Crystal, Space group, System, Method, Remark, Highest zone-center phonon [cm-1]
NbS2IBr, P-1, on the lattice of NbSe2IBr, r²SCAN+D3(BJ), without LO-TO splitting, 587